First-principles data

[r²SCAN] crystalline Si3Ge (P-4m2) with 7.5×10²⁰ cm⁻³ of Ti impurities at 2.08% Si-site occupancy, ordered alloy, periodic array of neutral dopants, site beside 2 Si and 2 Ge, at the undoped r2SCAN lattice (remark: not checked against measurements): mean linear lattice strain if the cell were freed = 0.228 %, lattice strain along c if the cell were freed = 0.258 %, lattice strain perpendicular to c if the cell were freed = 0.212 %, linear lattice strain per dopant density = 3.02 Å³, theoretical change in the band gap from the dopants' lattice strain alone = 0.013 eV
[r²SCAN] F-43m phase of ZnTe with N-for-Te substitution at 6.25% of the Te positions (doping level 1.1×10²¹ cm⁻³), periodic array of neutral dopants, at the undoped r2SCAN+rVV10 lattice (remark: not checked against measurements): mean linear lattice strain if the cell were freed = -1.655 %, linear lattice strain per dopant density = -14.89 Å³, theoretical change in the band gap from the dopants' lattice strain alone = 0.254 eV
[r2SCAN+rVV10] 2H-MoS2:Zr (P63/mmc, 12.5% Mo-site substitution, [Zr] = 2.3×10²¹ cm⁻³), bulk layered crystal, periodic array of neutral dopants, at the undoped r2SCAN+rVV10 lattice (remark: not checked against measurements): mean linear lattice strain if the cell were freed = 0.585 %, lattice strain along c if the cell were freed = -1.662 %, lattice strain perpendicular to c if the cell were freed = 1.709 %, linear lattice strain per dopant density = 2.54 Å³, theoretical change in the band gap from the dopants' lattice strain alone = -0.119 eV
[r²SCAN] Al-doped MgZnO2 (Pmc2₁) with 3.12% of the Mg sites replaced by Al (6.6×10²⁰ cm⁻³), ordered alloy, periodic array of neutral dopants, at the undoped r2SCAN lattice (remark: not checked against measurements): mean linear lattice strain if the cell were freed = 0.015 %, lattice strain along a if the cell were freed = -0.025 %, lattice strain along b if the cell were freed = -0.029 %, lattice strain along c if the cell were freed = 0.100 %, linear lattice strain per dopant density = 0.23 Å³, theoretical change in the band gap from the dopants' lattice strain alone = -0.003 eV
[r²SCAN] Be-doped InSb (F-43m, 4.5×10²⁰ cm⁻³, 3.12% of In sites substituted), periodic array of neutral dopants, at the undoped r2SCAN+rVV10 lattice (remark: not checked against measurements): mean linear lattice strain if the cell were freed = -0.470 %, linear lattice strain per dopant density = -10.42 Å³, theoretical change in the band gap from the dopants' lattice strain alone = 0.086 eV